M05-2X run on Al3PAs2 (I-4m2), -2% biaxial strain in the (001) plane finished: calculated bandgap = 4.06 eV